compound  system  functional  remark  O 1s XPS binding energy shift from the pristine host (initial-state approximation, one atom 2.1 Å away from the defect center) [eV]  O 1s XPS binding energy shift from the pristine host (initial-state approximation, one atom 2.2 Å away from the defect center) [eV]  O 1s XPS binding energy shift from the pristine host (initial-state approximation, one atom 2.5 Å away from the defect center) [eV]  O 1s XPS binding energy shift from the pristine host (initial-state approximation, one atom 2.7 Å away from the defect center) [eV]  O 1s XPS binding energy shift from the pristine host (initial-state approximation, one atom 2.9 Å away from the defect center) [eV]  O 1s XPS binding energy shift from the pristine host (initial-state approximation, one atom 3.0 Å away from the defect center) [eV]
baddeleyite-type HfO2  (C_O–Mg_Hf) defect complex, net charge -2, at the O lattice position having 3 Hf atoms 2.04 to 2.14 Å away  DFT-r2SCAN  such values missed their lab check  -0.58  -0.76  -0.70  -0.86  -0.55  1.20